First-principles data

- short-circuited IrO₂(100)/Hf₀.₅Zr₀.₅O₂(001)/IrO₂(100) capacitor with a polar Pca2_1 film and O-terminated electrodes, 8 cation planes thick, ordered alloy, rutile IrO2 strained to fit the film, abrupt single-domain model, polarization counted from cubic fluorite, with 1/2 O added and 1/2 H added for each outermost cation at its top interface, polarized away from the top interface, at the interface that the polarization points away from: r²SCAN+rVV10 (remark: not checked against measurements; the film reconstructed here) areal number density of film H to electrode O contacts 1.3 per nm², minimum distance between H in the film and O in the electrode 0.98 Å, mean separation of film H and electrode O atoms in contact across the interface 0.98 Å, number of film–electrode O–O contacts per unit area 2.5 per nm², smallest d(O–O) between film and electrode 1.43 Å, mean interatomic distance for film–electrode O···O contacts 1.46 Å